{"compound": "alpha-quartz SiO2", "space_group": "P3_221, no. 154", "system": "H–Hf complex (H_i–Hf_Si), net magnetization 0 μB (q = +1), 1 μB (q = 0)", "method": "r2SCAN + one-dimensional multiphonon theory with HSE06 coupling", "remark": "one charge is never the lowest (negative U); such values missed their lab check badly, and real capture can be far faster", "hole-capture cross section of the 0 charge state at room temperature, direct multiphonon process [cm²]": 1.2e-24}
{"compound": "hexagonal GaN", "system": "H–As complex (H_i–As_N), total magnetic moment 1 μB for q = 0 and 0 μB for q = -1, metastable configuration at q = 0", "method": "DD-r2SCAN + one-dimensional multiphonon theory with HSE06 coupling", "remark": "one charge is never the lowest (negative U); such values missed their lab check badly, and real capture can be far faster", "direct non-radiative multiphonon capture cross-section for electrons at room temperature, defect initially in charge state 0 [cm²]": 6.9e-16}